Simulation summary

| Formula | Space group | System | Method | Remark | Result | measured |
|---|---|---|---|---|---|---|
| HfSiC2 | R3m | Bi substituting for Hf, under +2.25% of biaxial strain in the (0001) plane (on the ordered crystal's own axes), 1 in 7 | LDA | - | theoretical widest gap in the density of states around EF 1.154 eV; theoretical highest occupied to lowest unoccupied eigenvalue gap 0.000 eV | - |
| HfZrC2 | R-3m | - | PET-MAD-S 1.6 (machine-learned potential) | - | formation energy per atom -1.1 eV atom⁻¹ | - |
| GeSi2 | Imm2 | - | GGA-PBE | - | theoretical Eg 0.6 eV | - |
| Fe4Cu2PtNi | Amm2 | - | r²SCAN | - | mean atomic volume 12 A^3/atom | - |
| MoReS4 | Pmma | - | PBE+D3(BJ) | - | DOS within ~0.4 eV of EF 0.418 states/eV per atom | - |
| Sc8InGaAl2N12 | P-1 | - | GGA-PBE | doubtful | electron band mass 0.41 mₑ | - |
| L12 TiCo3 | - | - | GGA-PBE | - | theoretical Eg 0.0 eV | - |
| TiSiC2 | P63mc | (10-10)-oriented surface, 11.1 Å thick film | PET-OMat-S (machine-learned potential) | - | surface formation energy 1.5 J/m2 | - |
| Ta2WMoS8 | Pmm2 | neutral Ta interstitial, 24-atom cell | PBE+D3(BJ) | - | largest displacement magnitude among host-lattice atoms 0.115 Å | - |
| Li3Sb | Immm | - | GGA-PBEsol | - | theoretical Eg 0.7 eV | Li3Sb (hexagonal, P63/mmc): band gap = 1.0 eV (n-type photocathode) |
| Pd | Fm-3m | (111)-oriented surface, 9.1 Å thick film | PET-OMAD-S (machine-learned potential) | - | surface formation energy 1.5 J/m2 | Pd (fcc, Fm-3m): mean surface energy = 2.1 J/m² |
| Ca3GaAl2Sb | Imm2 | (100)-oriented surface, 8.6 Å thick film | r2SCAN+D3(BJ)-ATM | - | WF 3.6 eV | - |
| HfO2 | P-3m1 | - | r2SCAN+D3(BJ) | - | lattice parameter along the a axis 3.214 Å; lattice constant c 4.590 Å | - |
| SrCaSi | Pnma | (100) surface, 8.1 Å film | LDA | - | surface formation energy 0.8 J/m2 | - |
| InGaAs2 | P3m1 | - | GGA-PBE | - | mean atomic volume 27 A^3/atom | - |
| RuTe2 | - | (010) slab, approx. thickness 13 Å, S instead of the outermost Te | rev-vdW-DF2 | - | electron affinity χ 5.0 eV | - |
| Zn4S3Se | P3m1 | neutral Zn vacancy (V_Zn) (site 2 of 4), cell size N_atoms = 32 | PBEsol+D3 | - | theoretical widest gap in the density of states around EF 1.758 eV; theoretical highest occupied to lowest unoccupied eigenvalue gap 0.000 eV | - |
| β-MoB | - | - | GGA-PBEsol | - | formation energy per atom -0.6 eV atom⁻¹ | MoB (phase not stated): formation enthalpy = -88 kJ/mol |
| InAl2SbAs2 | Imm2 | (100)-oriented surface, 6.3 Å thick film | GGA-PBEsol | - | ionization potential (IP) 4.9 eV | - |
| In4GaPAs4 | Imm2 | (010)-oriented surface, 4.2 Å thick film | GGA-PBEsol | - | ionization potential (IP) 5.0 eV | - |
| TaTiSi2 | Cmmm | (100)-oriented surface, 5.4 Å thick film | PW91 | doubtful | DOS within ~0.2 eV of EF 0.887 states/eV per atom | - |
| CdZnCl4 | C2/m | sheet, 3 layers | LDA | - | theoretical Eg 3.6 eV | - |
| HfVO4 | P21 | - | GGA-PBEsol | - | lattice parameter along the a axis 4.879 Å; b 5.018 Å; lattice constant c 5.039 Å; mass density 8.007 g/cm^3; average nearest-neighbor distance 1.973 Å; β (conventional cell) 99.44 deg | - |
| Mo3WSe6Te2 | - | two-dimensional structure | GGA-PBEsol | - | theoretical Eg 1.4 eV | - |